Computed values

Formula & Space group & Case & Functional & Result & measured \\
\hline
N4 Sc3 Ta1 & No. 194 & - & a learned potential, harmonic, on a structure that the potential relaxed and DFT didn't & lowest Γ-point optical phonon frequency from a machine-learned potential (negative if imaginary) 67 cm-1; maximum phonon frequency at Γ from a machine-learned interatomic potential (no NAC) 695 cm-1; minimum phonon frequency over cell-doubling q-points with a machine-learned interatomic potential (negative values denote imaginary frequencies) 41 cm-1; largest imaginary phonon frequency from a machine-learning potential (given as negative, 0 if none) 0 cm-1; phonon ω$_{max}$ (MLIP) 695 cm-1; MLIP-predicted mean phonon wavenumber 409 cm-1 & - \\
Pd6 Pr1 Th1 & No. 225 & - & r2SCAN & energy width ΔE of the transparent range above the lowest plasmon resonance 0.47 eV; hyperbolic bandwidth 0.00 eV; metric chroma (C*) 3; L* colour parameter 77; CIELAB a* 2; b* -3 & - \\
As6 Sn2 Sr5 & No. 55 & - & r²SCAN+rVV10 & formation energy -1.1 eV/atom & - \\
In3AlAs4 & P-43m & - & r²SCAN+rVV10 & smallest principal value of the conduction-band effective mass tensor 0.06 m_e; electron effective mass in the heaviest direction 0.06 m_e; vertical energy gap from the conduction band edge to the next band up 1.16 eV; smallest splitting between the lowest and next conduction bands near the conduction band minimum 1.07 eV; energy separation between the CBM and the opposite-spin conduction band edge 0.00 eV; lowest hole effective mass in any crystal direction 0.51 m_e & - \\
Li2 O7 W2 & No. 2 & (011) slab & r2SCAN & surface energy σ 0.4 J/m2 & - \\
Al1 Ge1 Te1 & No. 166 & - & r²SCAN+rVV10 & formation energy -0.3 eV/atom & - \\
CaAg2Al & Pnma & - & r2SCAN & incompressibility 64 GPa & - \\
C2 Tc1 U1 & No. 62 & - & r2SCAN & incompressibility 258 GPa & - \\
ZrAl3-type Pd3In & I4/mmm & - & r²SCAN, from the Fermi surface & direction-averaged plasma frequency 3.26 eV & - \\
Li1 Mn6 O12 & No. 1 & - & r2SCAN & shear modulus 37 GPa; Young's modulus (Y) 94 GPa & - \\
pyrite-type SnO$_{2}$ & No. 205 & - & HSE06 & computed VBM–CBM gap 2.7 eV & SnO2 (tetragonal, P42/mnm): band gap 3.6 eV \\
pyrite-type RuTe$_{2}$ & - & - & HSE06 with spin-orbit coupling & E$_{inv}$ (HSE06, negative for inverted bands) 0.96 eV; HSE06 band gap including spin–orbit coupling 0.70 eV; topological gap (HSE06) 0.00 eV & - \\